First-principles data

With r2SCAN meta-GGA, we obtain for Y2O3 [P-421c] (+0.8% biaxial strain in the (110) plane) a mean electron effective mass of 0.53 electron masses.
Calculations on Sc2O3 [R3m] with MACE-MPA-0 (machine-learned potential) yield an energy relative to the Pna21 structure of 60.89 meV/atom.
Calculations on Hf6C5 [C2/m] with DFT (PBEsol) yield a shortest distance from Hf to its first shell of neighbours of 2.218 Å and a longest distance from Hf to its first shell of neighbours of 2.334 Å.
Calculations on PbTiCSn [P3m1] with PET-OMat-S (machine-learned potential) (remark: without LO-TO splitting) yield a highest zone-center phonon frequency of 609 cm⁻¹.
Calculations on InSbSeTe2 [R3m] (-1.5% uniaxial strain along [1-100]) with DFT-LDA yield an energy relative to the unstrained cell of 1.207 meV/atom and a uniaxial stress, positive in tension of -0.910 GPa.
With DFT (PBE), we obtain for InGaPAs [R3m] (remark: without LO-TO splitting) a highest zone-center phonon frequency of 330 cm⁻¹.
With PET-MAD-S 1.6+D3(BJ) (machine-learned potential), we obtain for Ga4TeSe2S [P3m1] (-4.5% biaxial strain in the (0001) plane) a lowest optical phonon at the zone centre (negative if imaginary) of 19.28 cm⁻¹.
With DFT (PBEsol), we obtain for CoAlO3 [R-3] (at 9 GPa) (remark: doubtful) a static dielectric constant of 12.
With DFT (PBE), we obtain for Co3NiSi8 [C2/m] (-0.5% biaxial strain in the (001) plane) a density of states within about 0.4 eV of the Fermi level of 0.264 states/eV per atom, an energy relative to the unstrained cell of 0.547 meV/atom and a mean in-plane stress, positive in tension of -1.360 GPa.
In the lab, CaSe (Fm-3m) shows a density of 3.82 g/cm³ and a = 5.91 Å (host lattice for dilute Eu2+ doping). With DFT (PBE), we obtain for B1 CaSe a density of 3.726 g/cm³, a mean distance to the nearest neighbour of 2.982 Å, a lattice constant a of 5.965 Å and a mean distance from the Se site to its 6 nearest neighbours of 2.982 Å.
Calculations on MoReS3Te [P3m1] with DFT-LDA yield a density of states within about 0.2 eV of the Fermi level of 0.520 states/eV per atom and a largest spin moment on one atom of 0.002 μB.
With DFT (PBE), we obtain for double perovskite Sr2MgWO6 [I4/m] (-3.6% biaxial strain in the (001) plane, other dimensions held) a static dielectric constant of 17.